First-principles data

silicon diselenide (I-4) was studied in Meep, on r²SCAN with the gap of HSE06, where its wire-grid extinction ratio at 193 nm equals 33.4 dB and its wire-grid transmittance at 193 nm equals 27 %.
Bi5Pd2Ge3Sb5O30 (C2) (gap: own, wavelength: 193, period: 100, width: 30, height: 150) was studied in Meep, on r²SCAN+rVV10, where its wire-grid extinction ratio at 193 nm equals 30.3 dB and its wire-grid transmittance at 193 nm equals 29 %.
Within Meep, on r²SCAN with the gap of HSE06, K2GaAlSe4 (C2/c) is found to have a wire-grid extinction ratio at 193 nm of 36.1 dB and a wire-grid transmittance at 193 nm of 23 %.